Simulation summary

With HSE06, we obtain for Ca3Zr2TiN6 (space group C2/m, No. 12) an E_form of -1.5 eV per atom.